First-principles data

Au4Ag5 [I4/mmm]
functional: OFR2
density of states within about 0.2 eV of the Fermi level: 0.269 states/eV per atom

CePtSi [P63/mmc], same cell size and shape as CeNiSi
functional: r2SCAN
density of states within about 0.2 eV of the Fermi level: 0.905 states/eV per atom
shear modulus (Hill average): 53.96 GPa
Young's modulus (Hill average): 147.8 GPa
elastic constant C11: 320.7 GPa
elastic constant C12: 213.9 GPa
elastic constant C13: 141.7 GPa

Mg2HfAu2Ga2 [R-3m]
functional: HSE06
density of states within about 0.2 eV of the Fermi level: 0.315 states/eV per atom

Sr4Cd3Ga [Pmm2]
functional: v2-sregTM
density of states within about 0.2 eV of the Fermi level: 0.900 states/eV per atom

Zr3NO [R-3], +3.38% [1-100]/[0001] shear strain
functional: PBEsol
density of states within about 0.2 eV of the Fermi level: 0.487 states/eV per atom
energy relative to the unstrained cell: 5.570 meV/atom
shear stress: 3.717 GPa

Ir4CuAl3 [Pmmm]
functional: r2SCAN
density of states within about 0.2 eV of the Fermi level: 0.363 states/eV per atom
shear modulus (Hill average): 121.2 GPa
Young's modulus (Hill average): 313.5 GPa
Poisson's ratio (Hill average): 0.293
longitudinal speed of sound in a polycrystal: 5.380 km/s
transverse speed of sound in a polycrystal: 2.911 km/s

AsS2 [P-3m1]
functional: LDA (VWN)
density of states within about 0.2 eV of the Fermi level: 0.472 states/eV per atom
mean Fermi velocity: 4.793 10⁵ m/s

gamma′-TiCo3, +3% equibiaxial strain in (110)
functional: MVS
remark: doubtful
density of states within about 0.2 eV of the Fermi level: 0.984 states/eV per atom
mean Fermi velocity: 2.422 10⁵ m/s
spin polarisation near the Fermi level: -92.21 %
largest spin moment on one atom: 1.349 μB